BeAlSiO4(OH) [P21/c] was studied in B3LYP, where its electronic contribution to the dielectric constant equals 2.67.
When Ga2O3 (C2/m) is measured, the electronic permittivity is 3.7 (from n squared). beta-gallium oxide [C2/m] (on the r2SCAN structure) was studied in r2SCAN with independent particles and r2SCAN's gap, where its electronic contribution to the dielectric constant equals 3.74.
Experimentally, CaO (Fm-3m) has an electronic permittivity of 3.33 (rocksalt). calcium oxide (on the r2SCAN structure) was studied in r2SCAN with independent particles and HSE06's gap, where its electronic contribution to the dielectric constant equals 3.30.
CdI2-type cobalt(II) bromide was studied in HSE06, where its electronic contribution to the dielectric constant equals 3.46.
Within r2SCAN, tetragonal ADA (ammonium dihydrogen arsenate) is found to have an electronic contribution to the dielectric constant of 2.46.
lithium orthoborate [P21/c] was studied in PBE0, where its electronic contribution to the dielectric constant equals 2.48.
barium zinc pyrophosphate [P-1] was studied in HSEsol, where its electronic contribution to the dielectric constant equals 2.78.
Within PBE0, monazite lanthanum phosphate is found to have an electronic contribution to the dielectric constant of 3.16.
Within B3LYP, Ca2AlNbO6 [P21/c] is found to have an electronic contribution to the dielectric constant of 4.00.
Within RPBE, hexagonal perovskite Ba5Nb4O15 is found to have an electronic contribution to the dielectric constant of 4.89.
Experimentally, EuWO4 (I41/a) has an electronic permittivity of 3.24 (scheelite type). Within PBEsol+U, EuWO4 [I41/a] (remark: on the crystal relaxed again in that, with a U of 8.8 eV on Eu and 6.2 eV on W) is found to have an electronic contribution to the dielectric constant of 3.97.
NiTa2O6 [P42/mnm] was studied in PBEsol, where its electronic contribution to the dielectric constant equals 7.08.
wakefieldite (yttrium orthovanadate) was studied in PBE+U, where its electronic contribution to the dielectric constant equals 4.20.
Experimentally, ZnTe (F-43m) has an electronic permittivity of 7.28 (sphalerite). Within r2SCAN+rVV10, zinc telluride is found to have an electronic contribution to the dielectric constant of 7.76.
cubic sodium tungstate (on the r2SCAN+rVV10 structure) was studied in r2SCAN, where its electronic contribution to the dielectric constant equals 2.76.
In experiments on KCoF3 (Pm-3m), the electronic permittivity is 2.25 (cubic perovskite). perovskite potassium cobalt fluoride (on the r2SCAN+rVV10 structure) was studied in PBEsol+U (remark: on the structure from r²SCAN+rVV10), where its electronic contribution to the dielectric constant equals 2.57.